Formula, System, Functional, Remark, Result
"AlHCl2* → AlCl2* + H* step on the (001) face of Al/Cu-terminated η2-CuAl, indexed with b < c < a", -, rev-vdW-DF2, this method puts whole depositions too far uphill, reaction energy (each species adsorbed separately) 0.26 eV
reaction Cu(CH3C(O)CHC(CH2)O)(P(CH3)3)* → Cu(P(CH3)3)* + CH3C(O)CHC(CH2)O* on Al/Cu-terminated θ-CuAl2(101), -, rev-vdW-DF2, this method puts whole depositions too far uphill, reaction energy (each species adsorbed separately) -0.83 eV
GeO2 glass, "reaction Ge-O + HCl → Ge-Cl + H-O of one molecule with one Ge-O bond, lowest found in a search over such bonds", r²SCAN+rVV10, this method missed its lab check on reaction energies; a learned potential made the glass; the attacked bond doesn't fully break, "reaction energy (from the free gas and the empty glass, negative if favourable) -1.00 eV"
breakdown of CHC(O)CCHCHC already adsorbed on platinum (111) into CCHCHCCO* and CH*, -, rev-vdW-DF2, not checked against measurements, reaction energy (each species adsorbed separately) -0.73 eV
dissociation of adsorbed BH3 into adsorbed BH2 and H on O-precovered Ru(0001) (11.8 O atoms per nm²), 1.02 nm² cell, r²SCAN+rVV10//rev-vdW-DF2, not checked against measurements, reaction energy (each species adsorbed separately) -0.05 eV
"fluorinated bixbyite In2O3(111), with 3.4 F per nm²", "ligand transfer F* + SnCl4 → Cl* + SnFCl3, which hands Cl to a top In atom (originally bonded to 3 O and 3 F), 1.78 nm² cell", ωB97M-V//r²SCAN+rVV10, not checked against measurements, "reaction energy (from the separated reactants to the separated products) -0.07 eV; reaction energy (from the separated reactants to the adsorbed products, before desorption) -1.41 eV; desorption energy of the gaseous product 1.34 eV"
the reaction SiH2Cl2* → SiHCl2* + H* on Ru/Si-terminated CsCl-type RuSi(110) precovered with 3.1 PF3 per nm², 0.97 nm² cell, optB88-vdW//rev-vdW-DF2, not checked against measurements; it may split as it lands, reaction energy (each species adsorbed separately) -0.34 eV
Ir(CO)(a) → Ir(a) + CO(a) on the (100) face of iridium, -, RPBE//rev-vdW-DF2, this method puts whole depositions too far uphill, reaction energy (each species adsorbed separately) 0.03 eV
breakdown of W(CH2)(CH3)5 already adsorbed on tungsten (110) into W(CH3)5* and CH2*, -, rev-vdW-DF2, this method puts whole depositions too far uphill, reaction energy (each species adsorbed separately) -1.46 eV
(2×1)-reconstructed Si(100) carrying one I on every dimer atom, "etch step (*Si)2(*SiI)SiI → the surface without it + SiI2(g) (SiI2 leaving, with its neighbour's I), 1.18 nm² cell", HSE06-D3(BJ)//r²SCAN+rVV10, "r2SCAN+rVV10 missed its lab check on desorption; a ligand bridges two atoms, which the equation doesn't show; for the first to leave a perfect terrace; includes the strain of a crowded layer", reaction energy (to the separated products) 5.67 eV
the reaction Co(acac)2* + H* → Co(acac)* + Hacac* on Co/Si-terminated CoSi2(110), "Hacac: acetylacetone (enol), acac: acetylacetonate", optB88-vdW//rev-vdW-DF2, this method puts whole depositions too far uphill, reaction energy (each species adsorbed separately) -0.95 eV
amorphous ZrF4, "ligand transfer F* + Hhfac → hfac* + HF, which hands hfac to a top Zr atom (originally bonded to 6 F), 1.39 nm² cell", rev-vdW-DF2//r²SCAN+rVV10, not checked against measurements; one site of one small amorphous model; other bonds change too, reaction energy (from the separated reactants to the separated products) 0.23 eV; desorption energy of the gaseous product 0.53 eV